First-principles data

Ba3SrCl4F4 in P4mm
functional: r²SCAN
electron band mass: 0.63 m_0

Na2PbUS4 in P2/m
functional: r²SCAN
electron band mass: 4.90 m_0

Na2TlPuI6 in R3, No. 146
functional: r²SCAN+rVV10
electron band mass: 28.00 m_0

CoTiTeO$_6$ in P-31c
functional: r²SCAN+U
electron band mass: 1.20 m_0

La2OSBr2 in Pmc21
functional: r²SCAN+rVV10
electron band mass: 1.10 m_0

tin sesquiselenide in Pnma
functional: r²SCAN+rVV10
electron band mass: 0.60 m_0

Rb$_2$KRhF$_6$ in I4/m
functional: r²SCAN
electron band mass: 4.30 m_0

6H-BaTcO$_3$
functional: r²SCAN
electron band mass: 2.10 m_0

RbMnBrCl$_2$ in R-3m
functional: r²SCAN+U+rVV10
electron band mass: 3.90 m_0

KLi$_3$Cu$_4$F$_{12}$ in C2/m
functional: r²SCAN
electron band mass: 9.10 m_0

K$_3$Sr(PO$_4$)$_2$ in C2/m
functional: r²SCAN
electron band mass: 32.00 m_0

LiCeTe$_2$ in R-3m
functional: r²SCAN+rVV10
electron band mass: 1.30 m_0